## hydroxylated (0001) surface of hexagonal La$_{2}$O$_{3}$ with 10.0 OH groups per nm², reaction O-H* + Zr(NEtMe)4 → O-Zr(NEtMe)3* + HNEtMe (first ligand exchange), 1.20 nm² supercell
r2SCAN+rVV10 results
remark: crowded by its periodic images
R(H-N) in the transition-state geometry, new bond: 1.34 Å
R(Zr-O) in the transition-state geometry, new bond: 2.23 Å
d(O–H) at the TS (bond cleaved): 1.16 Å
d(Zr–N) at the TS (bond cleaved): 2.46 Å
lower bound on the imaginary frequency of the transition state: 748 1/cm